DFT results

When the gas-phase ion-pair formation e⁻ + Sn(iPr) → Sn⁻ + iPr⁺ + e⁻ is calculated with PBE0-D3(BJ)//ωB97X-D3(BJ) (remark: not checked against measurements), the thermochemical threshold E_th(0 K) is 7.92 eV.
We ran optB88-vdW//rev-vdW-DF2 on the reaction Ir(C2H4)2Cp(g) + 5/4 CH3OH(g) → Ir(s) + 9/2 C2H4(g) + 5/4 CO(g) (remark: this method missed its lab check, putting depositions too far uphill) and found that its electronic contribution to the reaction energy is 1.52 eV, its reaction Gibbs energy at 200 °C with all gaseous species at partial pressures of 1 bar is -1.47 eV, its reaction Gibbs energy at 300 °C with all gaseous species at partial pressures of 1 bar is -2.03 eV and its reaction Gibbs energy at 400 °C with all gaseous species at partial pressures of 1 bar is -2.58 eV.
We ran LAK on r2SCAN geometries on an O atom (bonded to 3 In at 2.06 to 2.12 Å) in a-InGaZnO₄ (low density, 4.75 g/cc) (defect-free, quenched sample 1) (remark: such values missed their lab check; a learned potential made the glass) and found that its nuclear quadrupole coupling constant C_Q of ¹⁷O is 3.57 MHz.
We ran transition-state theory on r2SCAN+rVV10 on the reaction SiH4(g) → SiH3* + H* (dissociative adsorption) at two neighbouring atoms of a step's edge (bare C and bare C) on otherwise H-covered 4H-SiC(0001) with bilayer steps (2.62 nm² cell) (remark: this method missed its lab check on barriers; a spin crossing wasn't calculated; its electronic state is in doubt) and found that its base-10 logarithm of the per-site rate (s⁻¹, per free site) of barrier crossing from the gas at 1 Torr and 1100 °C is 4.2, its base-10 logarithm of the per-site rate (s⁻¹, per free site) of barrier crossing from the gas at 1 Torr and 1350 °C is 4.4 and its base-10 logarithm of the per-site rate (s⁻¹, per free site) of barrier crossing from the gas at 1 Torr and 1600 °C is 4.5.
We ran transition-state theory on HSE06-D3(BJ)//r2SCAN+rVV10 on the reaction Ru(C6H6)(chd·H)* + H2 → RuH(C6H6)* + chd·H2 on amorphous Si3N4 with 4.3 NH2 and 4.3 NH per nm², carrying the product of N-H* + Ru(C6H6)(chd) → N-Ru(C6H6)(chd·H)* (1.16 nm² cell, gas at 10 Pa) (remark: not checked against measurements; a lower path may exist; a spin crossing wasn't calculated; its edge-sharing tetrahedra may be unusually reactive; one patch of a glass that a learned potential made; the precursor's own reaction is doubtful; the slab has a lower form; with estimated vibrations) and found that its log10 of the rate constant from the adsorbed state in s⁻¹ at 250 °C is 6.3.
We ran LAK on r2SCAN geometries on an In atom (with a share of the trapped electrons; neighbours O at 2.12, 2.19, 2.26 and 2.32 Å; nearest metal Ga at 2.67 Å; 1.79 Å from the defect) at an O vacancy (charge 0; the missing O was bonded to 3 In and 1 Ga; nearest metals In at 1.8 Å, Ga at 1.9 Å, In at 2.6 Å, In at 3.4 Å and In at 3.6 Å) in amorphous In-Ga-Zn oxide (In:Ga:Zn = 2:1:1) (remark: such values missed their lab check, which had only other elements; a learned potential made the glass) and found that its ¹¹⁵In nuclear quadrupole coupling constant (C_Q) is 318 MHz and its quadrupolar asymmetry parameter η_Q is 0.73.
We ran DFT-r2SCAN on an O atom (bonded to 3 In; 2.73 Å from the defect) at interstitial H (charge -1; as H on metal; nearest metals In at 1.9 Å, In at 2.0 Å, Ga at 2.8 Å, Ga at 3.0 Å and In at 3.1 Å) in amorphous multicomponent oxide with In, Ga and Zn cations in a mole ratio of 10:1:1 (remark: not checked against measurements; a learned potential made the glass; usually not the lowest form at this charge; without the cell's charged background, about 0.2 eV higher per unit of positive charge; with the core hole its sign may differ) and found that its O 1s XPS binding energy shift (initial-state approximation) referenced to the mean of all O sites in the defect-free film is 0.28 eV and its initial-state ΔBE(O 1s) vs. the same atom without the defect is -0.24 eV.
We ran rev-vdW-DF2//r2SCAN+rVV10 on the reaction H* + H* → H2(g) (recombinative desorption; both atoms leave one Ge atom) with both atoms from the first of two neighbouring top atoms that aren't dimerised (GeH-H and GeH-H) on H-covered Si(001)-2×1, with its top layer of Ge (2.36 nm² cell) (remark: not checked against measurements; includes a rearrangement after desorption) and found that its E_des (product) is -0.25 eV.
We ran DFT-r2SCAN on a substitutional As impurity at the Ge site in rutile GeO₂ (charge +1, atom: O with 1 As at 1.83 Å and 2 Ge at 1.91 to 1.97 Å, 1.8 Å from the defect) and found that its O Bader charge q (ground state) is -1.23 e and its O Bader charge variation ΔQ with respect to the perfect lattice is 0.06 e.
When N on O's site in amorphous In-Ga-Zn oxide (In:Ga:Zn = 2:1:2) (at an O site originally bonded to Ga at 1.78 Å, Ga at 1.91 Å, In at 2.15 Å) is calculated with DD-PBE0 (remark: a learned potential made the glass; not checked against measurements, and a related check on crystals missed; one site in one model), the (-/+) thermodynamic transition level below the conduction band edge is 0.76 eV and the (-/+) thermodynamic transition level above the valence band edge is 2.45 eV.
We ran DFT (LDA) on Yb-substituted AlN in the layered hexagonal phase, kept flat, with Yb at 8.33% cation-site occupancy (stress-free, one quasi-random Al44Yb4N48 cell) (remark: not checked against measurements) and found that its a-axis lattice constant is 3.328 Å and its unit-cell edge c is 4.181 Å.
We ran r2SCAN+rVV10 on lanthanum-doped tetragonal ZrO₂ (space group P42/nmc) with La on 6.25% of its cation sites and compensating vacancies on 1.56% of its O sites (clamped to the polar phase's (001) plane at -1% biaxial strain, in its own lowest orientation, one quasi-random Zr30La2O63 cell) (remark: not checked against measurements) and found that its orientationally averaged ε_∞ is 5.04.
We ran LC-ωPBE-D3(BJ)/SMD//B3LYP-D4 on the aqueous cleavage of the Si-N bond of Si(OPO(OH)2)(OH)2-NHSiH3 (a cluster model of nitride in phosphoric acid) by acid hydrolysis with H3O⁺ (3 further explicit waters, etchant at 1 mol/L, associative path) (remark: this method missed its lab check) and found that its Gibbs free energy change from the separated reactants to the product complex at 25 °C is -49.0 kJ/mol.
We ran PBE0-D3(BJ)//ωB97X-D3(BJ) on the gas-phase ion-pair formation e⁻ + TiMeCl2 → TiMeCl⁺ + Cl⁻ + e⁻ (remark: not checked against measurements) and found that its thermochemical threshold E_th(0 K) is 8.56 eV.
When the gas-phase reaction Al(C2H5)2(CH3O) → AlH(C2H5)2 + HCHO is calculated with PBE0-D3(BJ) (remark: the same calculation in ωB97M-V missed its lab check on main-group barriers; the saddle lies below the separated products), the ΔH‡_298 (single step) is 186.3 kJ/mol and the entropy of activation at 298 K and 1 bar for a single step is -13 J/(mol K).
When an In atom (bonded to 6 O; 3.83 Å from the defect) at an O vacancy (charge 0; the missing O was bonded to 4 In; nearest metals In at 1.8 Å, In at 2.2 Å, In at 2.3 Å, In at 2.4 Å and Ga at 3.6 Å) in amorphous oxide of In and Ga in the atomic ratio 3:1 is calculated with DFT-r2SCAN (remark: not checked against measurements; a learned potential made the glass; with the core hole its sign may differ), the In 1s XPS binding energy shift (initial-state approximation) referenced to the mean of all In sites in the defect-free film is -0.23 eV and the initial-state ΔBE(In 1s) vs. the same atom without the defect is 0.36 eV.
We ran optB88-vdW//rev-vdW-DF2 on hexagonal Al₃Hf₅ (P6₃/mcm, No. 193) (remark: has imaginary modes) and found that its Δ_fH at T = 298 K within the harmonic approximation is -0.284 eV/atom.
We ran DD-PBE0 on (O₂)_i in a-InGaO (In:Ga = 1:1) (remark: a learned potential made the glass; not checked against measurements, and a related check on crystals missed) and found that its (0/-2) transition level SD over void-adjacent sites is 0.26 eV, its (0/-1) transition level SD over void-adjacent sites is 0.30 eV and its (-1/-2) transition level SD over void-adjacent sites is 0.42 eV.
We ran RPBE//rev-vdW-DF2 on the reaction CoF* → Co* + F* on Co(0001) and found that its activation energy from the adsorbed reactant is 0.91 eV.
When the reaction Mo(PhEt)2 → C16H19Mo* + H* (by C-H scission; Mo(PhEt)2 = bis(ethylbenzene)molybdenum) at a full inhibitor layer of butanal (bound by butanal → C4H7O* + ½ H2; 5.9 per nm²) on clean Mo(110) (1.54 nm² cell, gas at 10 Pa) is calculated with transition-state theory on optB88-vdW//r2SCAN+rVV10 (remark: not checked against measurements; an unconfirmed saddle; with estimated vibrations), the Arrhenius activation energy of the reaction from the adsorbed state at 250 °C is 2.85 eV, the log10 of the rate constant from the adsorbed state in s⁻¹ at 250 °C is -15.0, the lg(k_rev/s⁻¹), T = 250 °C is 7.7 and the log10 of the reaction probability at 250 °C is -26.2.
We ran DFT-r2SCAN on an interstitial H atom complexed with a substitutional C impurity at the Si site in α-quartz SiO₂ (charge +1, C1 symmetry, local vibrational mode: the 4th highest of 6, mostly of atoms other than the defect's H and C) (remark: its lab check passed, but had no case like this; may lie within the host's longitudinal optical band) and found that its mode frequency (harmonic) is 1243 cm^-1.
When HfCl4 adsorbed on a full inhibitor layer of acetylacetone (enol) (bound by Hacac + OH* → C5H7O2* + H2O; 2.5 per nm²) on OH-terminated disordered RuO₂ layer on Ru(0001) at 3.8 OH/nm², modelling native ruthenium oxide (1.57 nm² cell) is calculated with rev-vdW-DF2//r2SCAN+rVV10 (remark: not checked against measurements; its electronic state is in doubt; one patch of a glass that a learned potential made), the energy change on adsorption of the intact molecule (negative if bound) is -1.44 eV.
We ran HSE06 on r2SCAN geometries on an O atom (bonded to 1 In and 2 Ga; 2.86 Å from the defect) at an O vacancy holding two H (charge +2; as one H on metal and a hydroxyl; the missing O was bonded to 1 In and 2 Ga; nearest metals Ga at 1.6 Å, Ga at 2.0 Å, In at 2.6 Å, Ga at 3.2 Å and Ga at 3.3 Å) in amorphous multicomponent oxide with In, Ga and Zn cations in a mole ratio of 1:4:1 (remark: such values missed their lab check; a learned potential made the glass) and found that its nuclear quadrupole coupling constant C_Q of ¹⁷O is 6.09 MHz.
When a Ta atom (bonded to 5 Cl, and to 3 Ru of the surface) of intact adsorbed TaCl5 on clean Ru(0001) (coverage 0.99 per nm²) is calculated with RPBE ΔSCF on r2SCAN+rVV10 geometries (remark: its lab check passed, but had no case like this; its calibration, in a metal, may not carry over; less sure for a transition metal in a compound), the Ta 4f7/2 core-level binding energy relative to E_F (calibrated against one experimental peak) is 23.86 eV.
We ran HSE06 on r2SCAN+rVV10 geometries on Mg-Si co-doped wurtzite GaN with 4.17% Mg and 4.17% Si on the cation sites (stress-free, one quasi-random Ga44Mg2Si2N48 cell, uniform polarization reversal through the layered hexagonal structure) (remark: not checked against measurements) and found that its switching barrier E_b is 476.5 meV per formula unit.
When the HfH₂Cl⁺ + Cl + 2e⁻ channel in electron ionization of gaseous HfH₂Cl₂ is calculated with B2GP-PLYP-D3(BJ)//ωB97X-D3(BJ) (remark: not checked against measurements), the thermochemical threshold E_th(0 K) is 12.95 eV.
We ran ωB97M-V//ωB97X-D3(BJ) on the gas-phase ion-pair formation e⁻ + InF2Br → InFBr⁺ + F⁻ + e⁻ (remark: not checked against measurements) and found that its thermochemical threshold E_th(0 K) is 9.40 eV.
We ran HSE06 ΔSCF on r2SCAN+rVV10 geometries on an O atom (bonded to O and 2 Hf of the surface) of adsorbed atomic O on hydroxylated m-HfO₂(1̄11) with terminal and bridging OH coverages of 2.3 and 2.3 nm⁻² (coverage 0.76 per nm²) (remark: not checked against measurements; less sure, as electrons probably drifted into a level that the hole pulls down) and found that its shift in O 1s core ionisation energy relative to oxygen attached to 2 H in H₂O gas is -2.32 eV.
When the reaction O-H* + HfCp(OMe)3 → O-Hf(OMe)3* + CpH (HfCp(OMe)3 = (cyclopentadienyl)trimethoxohafnium) on hydroxylated m-ZrO₂(1̄11) with 4.5 × 10¹⁴ bridging OH/cm² (1.33 nm² cell, gas at 10 Pa) is calculated with transition-state theory on r2SCAN+rVV10 (remark: this method missed its lab check on sticking probabilities; includes a rearrangement of the surface), the log10 of the net rate per site in s⁻¹ at 150 °C, for this reaction in the absence of competing ones is 4.1, the log10 of the net rate per site in s⁻¹ at 250 °C, for this reaction in the absence of competing ones is 4.1, the log10 of the net rate per site in s⁻¹ at 350 °C, for this reaction in the absence of competing ones is 4.1 and the log10 of the net rate per site in s⁻¹ at 450 °C, for this reaction in the absence of competing ones is 4.0.
We ran DFT-r2SCAN on an interstitial N atom in monoclinic ZrHfO₄ (Pc, No. 7) (polar orthorhombic phase, Hf and Zr in alternate (001) planes, charge +3, C1 symmetry, atom: the defect's N, with 3 O, 2 Hf and 1 Zr as neighbours) and found that its Einstein wavenumber ν̃_E in the stiffest direction with the remaining atoms held fixed is 922 cm^-1, its single-atom vibrational frequency along the axis of intermediate stiffness with all other atoms frozen is 673 cm^-1 and its Einstein wavenumber along the softest principal axis (all other atoms fixed) is 629 cm^-1.
We ran ωB97M-V//ωB97X-D3(BJ) on gaseous SiMe(NH2)2 (name: diamido(methyl)silicon) (remark: not checked against measurements) and found that its vertical IP is 6.68 eV, its ionization energy (adiabatic) is 5.28 eV, its VEA is 0.15 eV, its electron affinity E(optimized neutral) − E(optimized anion) is 0.83 eV and its vertical detachment energy of the anion is 1.68 eV.
We ran DFT-HSE06 on a complex of added hydrogen and a trivalent silicon center (back-bonded to three C) near the interface in SiO₂-covered 4H-SiC(11̄00) (0.4 Å into the 4H-SiC from interface 2) (remark: one site in one model; a lower structure may be missing; the defect moves or rebonds away from this site; this method missed its lab check) and found that its H binding energy at fixed charge state q = +1 (free-atom reference, positive = bound) is 1.55 eV and its E_bind relative to an isolated H atom (Fermi energy at the 4H-SiC VBM, positive for exothermic binding) is 1.55 eV.